At the dielectric-dependent range-separated hybrid r²SCAN level, C-for-Te substitution in a freestanding monolayer of GaTe (remark: a charge is only barely stable) shows a most stable charge state for EF at midgap of -1 e, a stable charge state, max. of 1 e and a lowest thermodynamically stable charge state of -1 e.
According to binary-encounter-Bethe (BEB) theory on Hartree-Fock orbitals with an ωB97M-V threshold, gaseous MgBr(OH) (name: bromo(hydroxo)magnesium) (remark: not checked against measurements) has a Maxwellian-averaged ionization rate coefficient at an electron temperature of 2 eV of 2.7e-16 m³/s, a Maxwellian-averaged ionization rate coefficient at an electron temperature of 3 eV of 2.3e-15 m³/s, a Maxwellian-averaged ionization rate coefficient at an electron temperature of 5 eV of 1.4e-14 m³/s and a Maxwellian-averaged ionization rate coefficient at an electron temperature of 10 eV of 6.8e-14 m³/s.
According to optB88-vdW//rev-vdW-DF2, CH3CH(C)CH3 adsorbed on the Al/Ni termination of NiAl(110) (remark: the same calculation in rev-vdW-DF2 missed its lab check) has a formation energy relative to CH4(g) and H2(g) of 3.11 eV.
At the B2GP-PLYP-D3(BJ)//ωB97X-D3(BJ) level, the gas-phase ion-pair formation e⁻ + SiEt4 → SiEt3⁺ + C2H5⁻ + e⁻ (remark: not checked against measurements) shows a thermochemical threshold at 0 K of 9.98 eV.
At the r²SCAN level, a substitutional fluorine impurity (F_O) in amorphous In-Ga-Zn-O of composition In:Ga:Zn = 2:3:1 (charge -1, as a fluoride ion, with two electrons trapped near it, with F bonded to Ga at 1.89 Å, In at 2.30 Å, Ga at 2.35 Å) (remark: a learned potential made the glass; in a larger cell the conduction band may take its electrons) shows a highest local vibrational mode frequency of the defect (harmonic, frozen host) of 434 cm-1 and an atoms-in-molecules (AIM) charge on that fluorine atom of -0.79 e.
At the r²SCAN+rVV10 level, the reaction N-H* + Zr(NMe2)4 → N-Zr(NMe2)3* + HNMe2 (first ligand exchange) on Si(100)-2×1 surface with one NH2 and one H per dimer and all NH2 groups aligned on one side of the row (1.18 nm² cell) shows an outward dipole moment of the cell at the transition state relative to the unreacted surface of 0.19 e Å, a Hirshfeld partial charge of the reacting H at the TS of 0.05 e, a Hirshfeld partial charge of the reacting Zr at the TS of 0.94 e and an outward dipole moment change Δμ per cell after the reaction step, relative to the surface before it, excluding any gas-phase product of 0.31 e Å.
At the scalar-relativistic r²SCAN level, an isolated neutral F–Ti atom pair (lowest electronic state found, spin-unrestricted) shows a Nα − Nβ at R = 0.4 Å of 1, a Nα − Nβ at R = 0.45 Å of 1, a Nα − Nβ at R = 0.5 Å of 3, a Nα − Nβ at R = 0.6 Å of 3, a Nα − Nβ at R = 0.7 Å of 3 and a Nα − Nβ at R = 0.8 Å of 3.
According to optB88-vdW//rev-vdW-DF2, CN* → C* + N* on Si/Ti-terminated Ti5Si3(0001) (remark: the same calculation in rev-vdW-DF2 missed its lab check; the program warned about an electronic state) has an ETS − EIS, with the adsorbed reactant as initial state of 1.54 eV.
According to transition-state theory on r²SCAN+rVV10, the etch step H2O2(g) → H2O (near the surface, with no covalent bond to it) + O (on the site's own Ge and its neighbour Si), with the surface's Ge-Si (the named bond) parted (the first reaction of H2O2 near the Ge-Si dimer bond of (*Si)2(*SiH)GeH) on H-terminated Si0.5Ge0.5(100)-(2×1) surface with one H per dimer atom (at a site where one Si atom starts bonded to H at 1.49, Ge at 2.38, Ge at 2.39, Ge at 2.44 Å, 1.22 nm² cell) (remark: this method missed its lab check on barriers; another bond may react more easily; one random arrangement of the alloy) has a log10 of the rate per empty site in s⁻¹ for gas-phase reactant at 1 Torr crossing the barrier at 25 °C of -5.0, a log10 of the rate per empty site in s⁻¹ for gas-phase reactant at 1 Torr crossing the barrier at 250 °C of -1.8, a log10 of the rate per empty site in s⁻¹ for gas-phase reactant at 1 Torr crossing the barrier at 600 °C of 0.1, a log10 of the first-order rate constant in s⁻¹ for reaction of the adsorbed reactant at 25 °C of 1.0, a log10 of the first-order rate constant in s⁻¹ for reaction of the adsorbed reactant at 250 °C of 5.7 and a log10 of the first-order rate constant in s⁻¹ for reaction of the adsorbed reactant at 600 °C of 8.1.
According to transition-state theory on rev-vdW-DF2//r²SCAN+rVV10 (no better than guessing on published processes), the initial uptake of bis(cyclopentadienyl)ruthenium after the inhibitor (dimethylamino)trimethylsilane (100 Pa; a layer with a one-molecule gap in each cell wherever it stays, which leaves SiOCH with none) on bare Ru(0001) versus methylated amorphous SiO2 (SiOCH model) with 2.8 Si-CH3 per nm² and 1.4 OH per nm² (precursor at 10 Pa) (remark: this method missed its lab check on sticking probabilities; first steps on ideal surfaces, not a film's selectivity; one patch of a glass that a learned potential made; the slab may have a lower form; this approach missed its lab check on selectivity; uptake on Ru(0001) may be too high; uptake on SiOCH may be too low) has a log10 of the uptake rate ratio of Ru(0001) to SiOCH at 150 °C of 22.7, a log10 of the uptake rate ratio of Ru(0001) to SiOCH at 250 °C of 18.3 and a log10 of the uptake rate ratio of Ru(0001) to SiOCH at 350 °C of 15.5.
According to transition-state theory on rev-vdW-DF2//r²SCAN+rVV10 (no better than guessing on published processes), the initial uptake of tetrakis(dimethylamido)hafnium after the inhibitor acetic acid (100 Pa; a full layer wherever it stays) on bare W(110) vs. a-Al2O3 (7.2 OH/nm²) (precursor at 10 Pa) (remark: this method missed its lab check on sticking probabilities; first steps on ideal surfaces, not a film's selectivity; one patch of a glass that a learned potential made; the slab has a lower form; this approach missed its lab check on selectivity; uptake on Al2O3 is rough; uptake on W(110) is rough) has a log10 of the uptake rate ratio of W(110) to Al2O3 at 150 °C of -12.7, a log10 of the uptake rate ratio of W(110) to Al2O3 at 250 °C of -10.6 and a log10 of the uptake rate ratio of W(110) to Al2O3 at 350 °C of -9.1.
According to scalar-relativistic ωB97M-V, an isolated pair of neutral K and Tl atoms (lowest electronic state found, classical scattering by the repulsive part of the potential, by centre-of-mass energy) (remark: not checked against measurements) has a momentum transfer cross-section σmt at a collision energy of 100 eV of 4.86 Å², a momentum transfer cross-section σmt at a collision energy of 300 eV of 2.92 Å², a momentum transfer cross-section σmt at a collision energy of 1000 eV of 1.57 Å² and a momentum transfer cross-section σmt at a collision energy of 3000 eV of 0.814 Å².
At the PBE0-D3(BJ)//ωB97X-D3(BJ) level, gaseous VCl2⁺ (triplet, cation of: vanadium dichloride) (remark: the singlet is spin-contaminated, so the true gap is probably about twice this) shows a singlet–triplet electronic energy gap (ES − ET) of 0.37 eV.
According to rev-vdW-DF2, an adlayer of NH3 on Co/Si-terminated CoSi2(110) (1.21 nm² cell) (remark: not checked against measurements; at best metastable in rev-vdW-DF2; a forced packing, past saturation; the program warned about an electronic state) has a coverage-averaged adsorption energy at 7.4/nm², per adsorbate, negative when stable of -0.21 eV.
According to HSE06 ΔSCF on r²SCAN+rVV10 geometries, a C atom (in C7H18NSi, which has no bond to the surface; bonded to 3 H and Si; one of 3 alike) of reacted trimethyl(pyrrolidino)silane (turned into C7H18NSi (with H from the slab, with no bond to the surface)) on a-SiO2 functionalized with OH at 4.1 groups/nm² (coverage 0.69 per nm²) (remark: not checked against measurements; one small patch, and a learned potential made the glass; the surface is metastable, as it has a lower form; other products may be lower) has a core-level C 1s binding-energy shift (relative to C bonded to 3 H and Si in gaseous SiMe3(NC4H8)) of 0.92 eV.
At the r²SCAN level, Si migration by the interstitial mechanism in Ta2C (space group P-3m1) shows a Bader charge of Si in the lowest-energy configuration of -0.74 e, a Si magnetic moment in the lowest-energy configuration of 0.0 μB, a defect relaxation volume in the ground state of 14.0 Å³, a shortest Si-Ta distance in the lowest-energy state of 2.32 Å and a shortest Si-C distance in the lowest-energy state of 2.53 Å.
According to r²SCAN+rVV10//rev-vdW-DF2, SiCl2(a) → SiCl(a) + Cl(a) on the Ni(111) facet (remark: the same calculation in rev-vdW-DF2 missed its lab check) has an ETS − EIS, with the adsorbed reactant as initial state of 0.15 eV and an Ea,app (from the gas-phase reactant) of -3.15 eV.
According to r²SCAN, an O atom (bonded to 2 In and 2 Zn; 3.97 Å from the defect) at interstitial H (charge -1; as a hydroxyl; nearest metals Ga at 2.4 Å, In at 2.5 Å, Zn at 2.6 Å, In at 2.7 Å and Zn at 2.7 Å) in amorphous InGaZnO4 quenched at 270 K/ps (remark: not checked against measurements; a learned potential made the glass; it may ionize in a larger cell; metals trap two of the electrons, and in HSE06 such forms are almost never as stable as charge +1; includes a lasting rearrangement of the glass; without the cell's charged background, about 0.2 eV higher per unit of positive charge; with the core hole its sign may differ) has an initial-state O 1s core-level shift (CLS) from the mean O binding energy in the defect-free film of 0.04 eV and an O 1s binding energy shift in the initial-state approximation, relative to the same atom without the defect of -0.04 eV.
At the transition-state theory on r²SCAN+rVV10 level, the reaction O-H* + MoCl5 → O-MoCl4* + HCl at a full inhibitor layer of ethanethiol (bound by EtSH + OH* → C2H5S* + H2O; 4.5 per nm²), less one molecule per cell, on amorphous Al2O3 with 7.2 OH per nm² (1.11 nm² cell, gas at 10 Pa) (remark: not checked against measurements; one patch of a glass that a learned potential made; the slab has a lower form; with estimated vibrations) shows a lg(r_net / s⁻¹) per site, competing pathways excluded, T = 250 °C of 4.1, a lg(r_net / s⁻¹) per site, competing pathways excluded, T = 400 °C of 3.5 and a lg(r_net / s⁻¹) per site, competing pathways excluded, T = 550 °C of 2.7.
At the LAK ΔSCF on r²SCAN geometries level, an O atom (neighbours Zn at 1.94 Å (which has 4 O), In at 2.09 Å (5 O), In at 2.24 Å (6 O), Zn at 2.27 Å (4 O); 1.68 Å from the defect) at an O vacancy (charge +2; the missing O was bonded to 1 In and 3 Zn; nearest metals Zn at 1.9 Å, In at 2.1 Å, Zn at 2.2 Å, Zn at 3.1 Å and Zn at 3.2 Å) in amorphous In-Zn-O with In:Zn = 1:1 (remark: not checked against measurements; a learned potential made the glass; without the cell's charged background, about 0.2 eV higher per unit of positive charge) shows an O 1s binding energy relative to the average for oxygen in the defect-free film of 0.69 eV.
At the rev-vdW-DF2 level, Ti(CH3NCH2)(N(CH3)2) adsorbed on Al-terminated γ-TiAl(110) shows a max. C-N bond length (adsorbate) of 1.48 Å.
According to rev-vdW-DF2//r²SCAN+rVV10, the reaction thiophene → C4H3S* + H* (by C-H scission) on Cu(111) (clean surface) (0.88 nm² cell) (remark: not checked against measurements) has a ΔE_rxn (separated reactants → adsorbed products, surface annealed) of -0.13 eV.
According to r²SCAN+rVV10, single Ti adatom on a free-standing pristine 1H-MoTe2 monolayer (where it lands, in a periodic sheet of 63 atoms) has an energy of the highest occupied state referenced to the atom-side vacuum level of -3.80 eV and a LUMO energy referenced to vacuum at the atom-bearing face of -3.54 eV.
At the r²SCAN + dilute-defect thermodynamics with r²SCAN vibrations level, interstitial Ti in Al3Ti (space group I4/mmm) (Ti-Al dumbbell on Al's site, oriented about ⟨001⟩, D022 structure) (remark: not checked against measurements; uses lower magnetic states in which it wasn't relaxed) shows a log10 of the equilibrium defect concentration per lattice site at 400 °C in the stoichiometric crystal of -33.7, a log₁₀ of the thermal-equilibrium defect concentration per lattice site at 400 °C for an 0.2 at.% Al excess of -39.0 and a log₁₀ of the thermal-equilibrium defect concentration per lattice site at 400 °C for an 0.2 at.% Ti excess of -28.4.